Calculated properties

Task: estimate the HSE06 result for KNbO3 [Pm-3m] (-1% uniaxial strain along [001]) (remark: doubtful: two programs disagree under PBEsol).
Answer: Im(ñ) at 193 nm 1.226

Q: What does r²SCAN give for orthorhombic Ca$_{2}$RuO$_{4}$ (dicalcium ruthenate) [Cmce] (at 8 GPa) (remark: doubtful: two programs disagree under PBEsol)?
A: The Im(ñ) at 193 nm is 1.017.